## Ca2Cu3Ge4Ru in #115
r2SCAN results
nearest-neighbour Cu–Ge distance: 2.41 angstrom
nearest-neighbour Ru–Ge distance: 2.46 angstrom
nearest-neighbour Ca–Cu distance: 3.11 angstrom

## Ba2Cu3O6 in #10
r2SCAN results
nearest-neighbour Cu–O distance: 1.81 angstrom
nearest-neighbour Ba–O distance: 2.64 angstrom